First-principles data

formula  space group  system  theory  E_strain at tensile strain ε = 1% [meV/atom]  E_strain at tensile strain ε = 2.5% [meV/atom]  E_strain at tensile strain ε = 5% [meV/atom]  E_strain at tensile strain ε = 7.5% [meV/atom]  E_strain at tensile strain ε = 10% [meV/atom]  E_strain at tensile strain ε = 12.5% [meV/atom]
W (tungsten)  Im-3m  ordered alloy with Sc substituting for 1 of 16 W atoms, neutral W15Sc supercell, space group Pm-3m, uniaxial tension along [100], transverse stresses relaxed  r2SCAN  1.9  11.6  44.1  92.7  151.9  218.7